Computed values

When ScSbO<sub>4</sub> (space group Cmmm, no. 65) (temperature: 300) is calculated with Boltzmann equation in the hybrid HSE06, the orientationally averaged κ<sub>ph</sub> at T = 300 K from the BTE with HSE06 force constants is 34.22 W/(m K), the HSE06-BTE phonon thermal conductivity at 300 K, minimised over all directions is 18.91 W/(m K), the ratio of maximum to minimum directional lattice thermal conductivity at 300 K from the Boltzmann transport equation with HSE06 is 2.80, the average phonon broadening relative to mode frequency at 300 K from the BTE with the HSE06 hybrid functional is 0.90 % and the off-diagonal share of the lattice thermal conductivity at 300 K in an HSE06 BTE calculation is 1.00 %.
When Ga<sub>2</sub>La<sub>2</sub>PbBaO<sub>8</sub> (space group P2<sub>1</sub>, no. 4) (temperature: 300) is calculated with Boltzmann equation in the hybrid HSE06, the orientationally averaged κ<sub>ph</sub> at T = 300 K from the BTE with HSE06 force constants is 1.63 W/(m K), the HSE06-BTE phonon thermal conductivity at 300 K, minimised over all directions is 1.56 W/(m K), the ratio of maximum to minimum directional lattice thermal conductivity at 300 K from the Boltzmann transport equation with HSE06 is 1.12, the mean fractional phonon linewidth ⟨Γ/ω⟩ at T = 300 K from HSE06 is 3.4 % and the off-diagonal share of the lattice thermal conductivity at 300 K in an HSE06 BTE calculation is 25.37 %.
When KBiO3 (space group Cmcm) (temperature: 300) is calculated with Boltzmann equation in the hybrid HSE06, the orientationally averaged κ<sub>ph</sub> at T = 300 K from the BTE with HSE06 force constants is 10.73 W/(m K), the κ<sub>L</sub> along the lowest-κ<sub>L</sub> direction (HSE06, 300 K) is 2.22 W/(m K), the ratio of the largest to the smallest principal lattice thermal conductivity at 300 K calculated with the HSE06 hybrid functional is 9.1, the mean fractional phonon linewidth ⟨Γ/ω⟩ at T = 300 K from HSE06 is 1.9 % and the off-diagonal share of the lattice thermal conductivity at 300 K in an HSE06 BTE calculation is 2.19 %.
When KYHf3CN4 (space group R3m) (temperature: 300) is calculated with Boltzmann equation in the hybrid HSE06, the orientationally averaged κ<sub>ph</sub> at T = 300 K from the BTE with HSE06 force constants is 15.40 W/(m K), the κ<sub>L</sub> along the lowest-κ<sub>L</sub> direction (HSE06, 300 K) is 3.48 W/(m K), the ratio of the largest to the smallest principal lattice thermal conductivity at 300 K calculated with the HSE06 hybrid functional is 6.1, the mean fractional phonon linewidth ⟨Γ/ω⟩ at T = 300 K from HSE06 is 1.0 % and the off-diagonal share of the lattice thermal conductivity at 300 K in an HSE06 BTE calculation is 1.19 %.
When RaSrGe (space group Pnma) (temperature: 300) is calculated with Boltzmann equation in the hybrid HSE06 (remark: k-mesh untested), the orientationally averaged κ<sub>ph</sub> at T = 300 K from the BTE with HSE06 force constants is 0.82 W/(m K), the HSE06-BTE phonon thermal conductivity at 300 K, minimised over all directions is 0.71 W/(m K) and the ratio of maximum to minimum directional lattice thermal conductivity at 300 K from the Boltzmann transport equation with HSE06 is 1.31.
When ZrSn3O8 (space group Pmmm) (temperature: 300) is calculated with Boltzmann equation in the hybrid HSE06, the orientationally averaged κ<sub>ph</sub> at T = 300 K from the BTE with HSE06 force constants is 33.28 W/(m K), the HSE06-BTE phonon thermal conductivity at 300 K, minimised over all directions is 27.27 W/(m K), the ratio of maximum to minimum directional lattice thermal conductivity at 300 K from the Boltzmann transport equation with HSE06 is 1.63, the average phonon broadening relative to mode frequency at 300 K from the BTE with the HSE06 hybrid functional is 1.00 % and the off-diagonal share of the lattice thermal conductivity at 300 K in an HSE06 BTE calculation is 1.00 %.
When CaNiSi2O6 (space group C2/c) (temperature: 300) is calculated with Boltzmann equation in the hybrid HSE06 (remark: without scattering by spins), the orientationally averaged κ<sub>ph</sub> at T = 300 K from the BTE with HSE06 force constants is 7.01 W/(m K), the HSE06-BTE phonon thermal conductivity at 300 K, minimised over all directions is 5.36 W/(m K) and the ratio of maximum to minimum directional lattice thermal conductivity at 300 K from the Boltzmann transport equation with HSE06 is 1.83.
When W<sub>4</sub>SiO<sub>12</sub> (space group C2/c, no. 15) (temperature: 300) is calculated with Boltzmann equation in the hybrid HSE06 (remark: without scattering by spins, k-mesh untested), the orientationally averaged κ<sub>ph</sub> at T = 300 K from the BTE with HSE06 force constants is 2.37 W/(m K), the HSE06-BTE phonon thermal conductivity at 300 K, minimised over all directions is 2.19 W/(m K) and the ratio of maximum to minimum directional lattice thermal conductivity at 300 K from the Boltzmann transport equation with HSE06 is 1.15.
When AlCoMgO<sub>4</sub> (space group P4<sub>1</sub>22, no. 91) (temperature: 300) is calculated with Boltzmann equation in the hybrid HSE06, the orientationally averaged κ<sub>ph</sub> at T = 300 K from the BTE with HSE06 force constants is 44.63 W/(m K), the κ<sub>L</sub> along the lowest-κ<sub>L</sub> direction (HSE06, 300 K) is 43.6 W/(m K), the ratio of maximum to minimum directional lattice thermal conductivity at 300 K from the Boltzmann transport equation with HSE06 is 1.07, the average phonon broadening relative to mode frequency at 300 K from the BTE with the HSE06 hybrid functional is 0.48 % and the off-diagonal share of the lattice thermal conductivity at 300 K in an HSE06 BTE calculation is 1.34 %.
We ran Boltzmann equation in the hybrid HSE06 on Be<sub>2</sub>ZnO<sub>3</sub> (space group Imm2, no. 44) (temperature: 300) and found that its orientationally averaged κ<sub>ph</sub> at T = 300 K from the BTE with HSE06 force constants is 42.10 W/(m K), its HSE06-BTE phonon thermal conductivity at 300 K, minimised over all directions is 36.41 W/(m K), its ratio of maximum to minimum directional lattice thermal conductivity at 300 K from the Boltzmann transport equation with HSE06 is 1.44, its average phonon broadening relative to mode frequency at 300 K from the BTE with the HSE06 hybrid functional is 0.72 % and its off-diagonal share of the lattice thermal conductivity at 300 K in an HSE06 BTE calculation is 0.65 %.
When 2H-MoS2 (space group P63/mmc) (temperature: 300) is calculated with Boltzmann equation in the hybrid HSE06+D3 (remark: relaxed again to a volume 8% smaller than its try's), the orientationally averaged κ<sub>ph</sub> at T = 300 K from the BTE with HSE06 force constants is 78.50 W/(m K), the HSE06-BTE phonon thermal conductivity at 300 K, minimised over all directions is 7.86 W/(m K), the ratio of maximum to minimum directional lattice thermal conductivity at 300 K from the Boltzmann transport equation with HSE06 is 14.48, the average phonon broadening relative to mode frequency at 300 K from the BTE with the HSE06 hybrid functional is 0.15 % and the off-diagonal share of the lattice thermal conductivity at 300 K in an HSE06 BTE calculation is 0.09 %. Measurements on MoS2 (P63/mmc) find a thermal conductivity of 50 W/(m K) (multilayer, approximate).
We ran Boltzmann equation in the hybrid HSE06 on SnSi<sub>4</sub> (space group Cmcm, no. 63) (temperature: 300) and found that its orientationally averaged κ<sub>ph</sub> at T = 300 K from the BTE with HSE06 force constants is 23.77 W/(m K), its mean fractional phonon linewidth ⟨Γ/ω⟩ at T = 300 K from HSE06 is 0.4 % and its off-diagonal share of the lattice thermal conductivity at 300 K in an HSE06 BTE calculation is 0.54 %.
We ran Boltzmann equation in the hybrid HSE06 on CuBO3 (space group Pnma) (temperature: 300) and found that its orientationally averaged κ<sub>ph</sub> at T = 300 K from the BTE with HSE06 force constants is 3.63 W/(m K), its κ<sub>L</sub> along the lowest-κ<sub>L</sub> direction (HSE06, 300 K) is 2.90 W/(m K), its ratio of the largest to the smallest principal lattice thermal conductivity at 300 K calculated with the HSE06 hybrid functional is 1.5, its mean fractional phonon linewidth ⟨Γ/ω⟩ at T = 300 K from HSE06 is 4.7 % and its off-diagonal share of the lattice thermal conductivity at 300 K in an HSE06 BTE calculation is 9.97 %.
When Si<sub>5</sub>C<sub>2</sub>N<sub>4</sub> (space group P31m, no. 157) (temperature: 300, grain: 20) is calculated with Boltzmann equation in the hybrid HSE06, the orientationally averaged κ<sub>ph</sub> at T = 300 K from the BTE with HSE06 force constants is 224.38 W/(m K), the HSE06-BTE phonon thermal conductivity at 300 K, minimised over all directions is 222.54 W/(m K), the ratio of maximum to minimum directional lattice thermal conductivity at 300 K from the Boltzmann transport equation with HSE06 is 1.02, the average phonon broadening relative to mode frequency at 300 K from the BTE with the HSE06 hybrid functional is 0.16 %, the off-diagonal share of the lattice thermal conductivity at 300 K in an HSE06 BTE calculation is 0.24 % and the κ<sub>l</sub>,avg (HSE06, T = 300 K, grain size 20 nm) is 18.5 W/(m K).
When Ta<sub>4</sub>SnO<sub>11</sub> (space group P2/c, no. 13) (temperature: 300) is calculated with Boltzmann equation in the hybrid HSE06, the orientationally averaged κ<sub>ph</sub> at T = 300 K from the BTE with HSE06 force constants is 3.71 W/(m K), the κ<sub>L</sub> along the lowest-κ<sub>L</sub> direction (HSE06, 300 K) is 2.83 W/(m K), the ratio of the largest to the smallest principal lattice thermal conductivity at 300 K calculated with the HSE06 hybrid functional is 1.8, the mean fractional phonon linewidth ⟨Γ/ω⟩ at T = 300 K from HSE06 is 2.5 % and the off-diagonal share of the lattice thermal conductivity at 300 K in an HSE06 BTE calculation is 15.34 %.
When NiBeO<sub>2</sub> (space group P3m1, no. 156) (temperature: 300, grain: 20) is calculated with Boltzmann equation in the hybrid HSE06 (remark: without scattering by spins), the orientationally averaged κ<sub>ph</sub> at T = 300 K from the BTE with HSE06 force constants is 13.02 W/(m K), the HSE06-BTE phonon thermal conductivity at 300 K, minimised over all directions is 11.90 W/(m K), the ratio of maximum to minimum directional lattice thermal conductivity at 300 K from the Boltzmann transport equation with HSE06 is 1.14 and the κ<sub>l</sub>,avg (HSE06, T = 300 K, grain size 20 nm) is 6.5 W/(m K).
We ran Boltzmann equation in the hybrid HSE06 on Li2CuVSe2S2 (space group Cmm2) (temperature: 300) and found that its orientationally averaged κ<sub>ph</sub> at T = 300 K from the BTE with HSE06 force constants is 4.49 W/(m K), its HSE06-BTE phonon thermal conductivity at 300 K, minimised over all directions is 2.49 W/(m K), its ratio of maximum to minimum directional lattice thermal conductivity at 300 K from the Boltzmann transport equation with HSE06 is 3.27, its average phonon broadening relative to mode frequency at 300 K from the BTE with the HSE06 hybrid functional is 2.58 % and its off-diagonal share of the lattice thermal conductivity at 300 K in an HSE06 BTE calculation is 1.48 %.
We ran Boltzmann equation in the hybrid HSE06 on Al<sub>2</sub>MnO<sub>4</sub> spinel (temperature: 300) (remark: without scattering by spins) and found that its orientationally averaged κ<sub>ph</sub> at T = 300 K from the BTE with HSE06 force constants is 19.00 W/(m K), its HSE06-BTE phonon thermal conductivity at 300 K, minimised over all directions is 19.00 W/(m K) and its ratio of maximum to minimum directional lattice thermal conductivity at 300 K from the Boltzmann transport equation with HSE06 is 1.00.
When Co<sub>5</sub>TiHf<sub>4</sub>LiSb<sub>4</sub>Te<sub>2</sub> (space group P3m1, no. 156) (temperature: 300) is calculated with Boltzmann equation in the hybrid HSE06 (remark: k-mesh untested), the orientationally averaged κ<sub>ph</sub> at T = 300 K from the BTE with HSE06 force constants is 3.76 W/(m K), the κ<sub>L</sub> along the lowest-κ<sub>L</sub> direction (HSE06, 300 K) is 0.57 W/(m K) and the ratio of the largest to the smallest principal lattice thermal conductivity at 300 K calculated with the HSE06 hybrid functional is 9.4.
When TcIrSi3 (space group Pbcn) (temperature: 300) is calculated with Boltzmann equation in the hybrid HSE06, the orientationally averaged κ<sub>ph</sub> at T = 300 K from the BTE with HSE06 force constants is 2.59 W/(m K), the average phonon broadening relative to mode frequency at 300 K from the BTE with the HSE06 hybrid functional is 2.30 % and the off-diagonal share of the lattice thermal conductivity at 300 K in an HSE06 BTE calculation is 19.00 %.
When Y<sub>2</sub>O<sub>3</sub> (space group R-3c, no. 167) (temperature: 300) is calculated with Boltzmann equation in the hybrid HSE06, the orientationally averaged κ<sub>ph</sub> at T = 300 K from the BTE with HSE06 force constants is 13.07 W/(m K), the κ<sub>L</sub> along the lowest-κ<sub>L</sub> direction (HSE06, 300 K) is 12.5 W/(m K), the ratio of maximum to minimum directional lattice thermal conductivity at 300 K from the Boltzmann transport equation with HSE06 is 1.07, the average phonon broadening relative to mode frequency at 300 K from the BTE with the HSE06 hybrid functional is 1.70 % and the off-diagonal share of the lattice thermal conductivity at 300 K in an HSE06 BTE calculation is 3.00 %. Measurements on Y2O3 (Ia-3) find a thermal conductivity of 13.5 W/(m K) (approximate value).
We ran Boltzmann equation in the hybrid HSE06 on LuLa<sub>3</sub>BaSi<sub>3</sub>O<sub>13</sub> (space group P6<sub>3</sub>, no. 173) (temperature: 300) and found that its orientationally averaged κ<sub>ph</sub> at T = 300 K from the BTE with HSE06 force constants is 2.20 W/(m K), its HSE06-BTE phonon thermal conductivity at 300 K, minimised over all directions is 2.13 W/(m K), its ratio of maximum to minimum directional lattice thermal conductivity at 300 K from the Boltzmann transport equation with HSE06 is 1.10, its mean fractional phonon linewidth ⟨Γ/ω⟩ at T = 300 K from HSE06 is 2.4 % and its off-diagonal share of the lattice thermal conductivity at 300 K in an HSE06 BTE calculation is 20.61 %.
We ran Boltzmann equation in the hybrid HSE06 on VOF (space group I4/m, no. 87) (temperature: 300) (remark: without scattering by spins, k-mesh untested) and found that its orientationally averaged κ<sub>ph</sub> at T = 300 K from the BTE with HSE06 force constants is 13.43 W/(m K), its κ<sub>L</sub> along the lowest-κ<sub>L</sub> direction (HSE06, 300 K) is 7.47 W/(m K) and its ratio of the largest to the smallest principal lattice thermal conductivity at 300 K calculated with the HSE06 hybrid functional is 3.4.
We ran Boltzmann equation in the hybrid HSE06 on Mg<sub>4</sub>LuKS<sub>6</sub> (space group R-3m, no. 166) (temperature: 300) and found that its orientationally averaged κ<sub>ph</sub> at T = 300 K from the BTE with HSE06 force constants is 7.71 W/(m K), its HSE06-BTE phonon thermal conductivity at 300 K, minimised over all directions is 1.97 W/(m K), its ratio of maximum to minimum directional lattice thermal conductivity at 300 K from the Boltzmann transport equation with HSE06 is 5.37, its average phonon broadening relative to mode frequency at 300 K from the BTE with the HSE06 hybrid functional is 1.09 % and its off-diagonal share of the lattice thermal conductivity at 300 K in an HSE06 BTE calculation is 1.85 %.